Simulation summary

- Bi<sub>2</sub>Te<sub>3</sub>/Sb<sub>2</sub>Te<sub>2</sub>Se vdW heterojunction: HSE06 with a spin-orbit shift (remark: unreliable, as it has next to no gap) theoretical band gap E<sub>g</sub> of the bottom layer 0.762 eV, theoretical band gap E<sub>g</sub> of the top layer 0.439 eV